compound  case  method  remark  result
near-interface Si dangling bond with two O and one Si back-bonds at SiO2 on Si(110)  1.4 Å into the amorphous SiO2 from interface 1, total charge 0, reaction: Si-H + H2O → Si-OH + H2  HSE06 hybrid DFT  one path at one site in one model; not checked against measurements  forward reaction barrier 1.74 eV
threefold-coordinated Si atom with one dangling bond and three N neighbours, near the interface between Si3N4 and the polar faces of GaN  5.1 Å into the amorphous Si3N4 from interface 2, the N face, (000-1), of GaN against Si3N4, total charge 0, reaction: Si-H → bare Si + H on a nearby anion  r2SCAN meta-GGA  one path at one site in one model; not checked against measurements  forward reaction barrier 2.04 eV; reverse reaction barrier 0.59 eV; reaction energy, ΔE 1.45 eV
a Si dangling bond (backed by three Si) near the interface of HfSiO4 on Si(001)  0.6 Å into the Si from interface 1, the upper (001) face of Si against HfSiO4, total charge 0, reaction: Si• + HF → Si-F + H  HISS  one path at one site in one model; the released atom ends up bonded, not free; more than one step, with one saddle converged; not checked against measurements  forward reaction barrier 1.31 eV; reverse reaction barrier 0.55 eV
Ge dangling bond with three Ge back-bonds in the near-interface region of Ge(001) covered by GeO2  0.9 Å into the Ge from interface 1, total charge 0, reaction: Ge-H + H′2 → Ge-H′ + HH′  HSE06 hybrid DFT  one path at one site in one model; not checked against measurements  forward reaction barrier 2.91 eV; reverse reaction barrier 2.96 eV; reaction energy, ΔE -0.06 eV
an O vacancy near the interface of amorphous SiO2 on amorphous InGaZnO4 (model 2)  6.4 Å into the amorphous InGaZnO4 from interface 2, total charge +2, reaction: H in the O vacancy + H on a nearby anion → the vacancy + H2  HSE06 hybrid DFT  one path at one site in one model; not checked against measurements  forward reaction barrier 1.35 eV; reverse reaction barrier 0.43 eV; reaction energy, ΔE 0.91 eV
Si dangling bond back-bonded to two O atoms and one Si atom near the SiO2/Si0.75Ge0.25(110) interface (Si0.75Ge0.25 strained to Si)  1.4 Å into the amorphous SiO2 from interface 1, total charge 0, reaction: Si• + HF → Si-F + H  HSE06 hybrid DFT  one path at one site in one model; not checked against measurements  forward reaction barrier 0.86 eV; reverse reaction barrier 1.80 eV; reaction energy, ΔE -0.94 eV
Ge_2O≡Ge dangling bond near the Ge(001)/SiO2 interface  0.6 Å into the Ge from interface 1, total charge 0, reaction: Ge• + H2 → Ge-H + H  RPBE  one path at one site in one model; the released atom ends up bonded, not free; not checked against measurements  forward reaction barrier 0.75 eV
C_3≡Si• defect near the interface of SiO2 on the polar faces of 4H-SiC  0.8 Å into the 4H-SiC from interface 1, the Si face, (0001), of 4H-SiC against SiO2, total charge 0, reaction: Si• + HF → Si-F + H  r2SCAN+rVV10  one path at one site in one model; the released atom ends up bonded, not free; more than one step, with one saddle converged; not checked against measurements  forward reaction barrier 1.13 eV; reverse reaction barrier 2.91 eV
V_O near the a-HfO2/a-In3GaZn2O8 interface  1.2 Å into the amorphous In3GaZn2O8 from interface 1, total charge +1, reaction: H in the O vacancy → the vacancy + H on a nearby anion  r2SCAN meta-GGA  one path at one site in one model; not checked against measurements  forward reaction barrier 0.84 eV
V_O near the a-HfO2/a-InGa3Zn2O8 interface  6.3 Å into the amorphous InGa3Zn2O8 from interface 2, total charge +2, reaction: H in the O vacancy + H on a nearby anion → the vacancy + H2  r2SCAN meta-GGA  one path at one site in one model; may include a change elsewhere in the stack; not checked against measurements  forward reaction barrier 2.32 eV; reverse reaction barrier 0.31 eV; reaction energy, ΔE 2.01 eV
a regular O atom near the interface of amorphous HfO2 on amorphous InGaZnO4  4.0 Å into the amorphous InGaZnO4 from interface 1, total charge +1, reaction: O-H → H on another O, sought towards the channel's middle  HISS  one path at one site in one model; an end point may not be fully relaxed; may include a change elsewhere in the stack; the path dips below its start; the reactants have a lower arrangement; the start differs between HSE06 and r2SCAN; not checked against measurements  forward reaction barrier 0.20 eV; reaction energy, ΔE -0.14 eV
an O vacancy near the interface of amorphous Al2O3 on β-Ga2O3(-201)  1.1 Å into the amorphous Al2O3 from interface 1, total charge +1, reaction: H in the O vacancy → the vacancy + H on a nearby anion  HSE06 hybrid DFT  one path at one site in one model; not checked against measurements  forward reaction barrier 2.11 eV
an In dangling bond (backed by two As and one O) near the interface of HfO2 on In-terminated InAs(001)  0.3 Å into the InAs from interface 1, the upper cation-terminated (001) face of InAs against HfO2, total charge 0, reaction: In• + H2 → In-H + H  r2SCAN meta-GGA  one path at one site in one model; the released atom ends up bonded, not free; an end point may not be fully relaxed; not checked against measurements  forward reaction barrier 1.30 eV
V_O near the a-Al2O3/a-InGa3Zn2O8 interface  1.7 Å into the amorphous InGa3Zn2O8 from interface 2, total charge 0, reaction: the O vacancy + H2 → 2 H on its cations  HSE06 hybrid DFT  one path at one site in one model; an end point may not be fully relaxed; not checked against measurements  forward reaction barrier 1.19 eV; reverse reaction barrier 1.30 eV; reaction energy, ΔE -0.11 eV
Si4O5N2 on Si(001)  Si dangling bond (backed by three Si, a model of the Pb1 centre) near the interface, 1.0 Å into the Si from interface 2, total charge 0, reaction: Si-H + H′2 → Si-H′ + HH′  HISS  one path at one site in one model; the same calculation in HSE06 missed its lab check  forward reaction barrier 3.61 eV; reverse reaction barrier 3.61 eV; reaction energy, ΔE 0.00 eV
oxygen vacancy near the interface of (0001)-oriented GaN with Al2O3  4.8 Å into the amorphous Al2O3 from interface 1, the Ga face, (0001), of GaN against Al2O3, total charge 0, reaction: the O vacancy + H2 → 2 H on its cations  RPBE  one path at one site in one model; not checked against measurements  forward reaction barrier 1.08 eV; reverse reaction barrier 1.92 eV; reaction energy, ΔE -0.84 eV
V_O near the a-HfO2/a-InGaZn4O7 interface  6.6 Å into the amorphous InGaZn4O7 from interface 2, total charge +1, reaction: H in the O vacancy → the vacancy + H on a nearby anion  HISS  one path at one site in one model; an end point may not be fully relaxed; the path dips below its start; not checked against measurements  forward reaction barrier 1.39 eV
N-Ga3 dangling bond near the polar GaN/SiO2 interfaces  0.9 Å into the GaN from interface 2, the N face, (000-1), of GaN against SiO2, total charge 0, reaction: N• + H2 → N-H + H  LC-ωPBE  one path at one site in one model; a higher saddle may be missing; not checked against measurements  forward reaction barrier 1.11 eV; reverse reaction barrier 1.67 eV
silicon dangling bond backed by two Si and one Ge near the interface of HfO2/SiO2 on Si0.75Ge0.25(001) biaxially strained to Si  0.4 Å into the Si0.75Ge0.25 from interface 1, the upper (001) face of Si0.75Ge0.25 against SiO2, total charge 0, reaction: among the atoms of Si• + HF, a step that breaks Ge-Si, Hf-F and O-H and forms Si-F and Si-H  HSE06 hybrid DFT  one path at one site in one model; a more direct path may be much lower; not checked against measurements  forward reaction barrier 2.98 eV; reverse reaction barrier 2.06 eV
threefold-coordinated N with a dangling bond (bonded to two Si and one Ga) near Si3N4/Al0.25Ga0.75N interfaces on polar Al0.25Ga0.75N faces  1.1 Å into the amorphous Si3N4 from interface 1, the metal face, (0001), of Al0.25Ga0.75N against Si3N4, total charge 0, reaction: N-H + H′2 → N-H′ + HH′  RPBE  one path at one site in one model; an end point may not be fully relaxed; more than one step, with one saddle converged; the path dips below its start; not checked against measurements  forward reaction barrier 1.48 eV